ordered Ba₀.₅Sr₀.₅F₂ in I4₁/amd
functional: hybrid DFT (HSE06)
calculated Eg^dir: 8.92 eV
calculated energy gap including spin-orbit interaction: 8.75 eV

Cu2 Mo1 O4 in Fddd
functional: hybrid DFT (HSE06)
calculated Eg^dir: 2.17 eV
calculated energy gap including spin-orbit interaction: 2.03 eV

Sr(PF6)2 in P-4m2
functional: hybrid DFT (HSE06)
calculated Eg^dir: 10.23 eV
calculated energy gap including spin-orbit interaction: 10.21 eV

NaLiTeS3 in P21/m
functional: hybrid DFT (HSE06)
calculated Eg^dir: 1.80 eV
calculated energy gap including spin-orbit interaction: 1.37 eV
calculated smallest same-k valence-to-conduction gap with SOC: 1.73 eV